Within ωB97M-V/SMD//B3LYP-D4 with no outer waters, aqueous [MoO2(C2H4NO2)(OH)(H2O)] (distorted octahedral, singlet, ligand bound by 1 O on N and 1 carbonyl O, protonated at amide N; ligand, in any protonation state: acetohydroxamate) is found to have a Wiberg bond order from Mo to the ligand's O on N of 0.55, a Wiberg bond order from Mo to the ligand's carbonyl O of 0.30, a lowest Mo–oxo Wiberg bond index of 1.71, a largest Mo=O Wiberg bond index of 1.72, a WBI(Mo–OH) of 0.78 and a Wiberg bond index (WBI) of the Mo–water bond of 0.14.